First-principles data

Compound & System & Functional & Remark & O 1s binding energy shift without final-state effects, relative to the O average in the defect-free film [eV] & Defect-induced initial-state shift in the O 1s binding energy of the same atom [eV] \\
\hline
amorphous InGaZnO4 (cooled at 270 K/ps) & O atom (bonded to 2 In and 1 Ga; 2.59 Å from the defect) at interstitial H (charge -1; as a hydroxyl; nearest metals Ga at 2.4 Å, In at 2.5 Å, Zn at 2.5 Å, In at 2.8 Å and In at 2.8 Å) & r²SCAN & not checked against measurements; a learned potential made the glass; metals trap two of the electrons, and in HSE06 such forms are almost never as stable as charge +1; includes a lasting rearrangement of the glass; without the cell's charged background, about 0.2 eV higher per unit of positive charge; with the core hole its sign may differ & 0.20 & -0.27 \\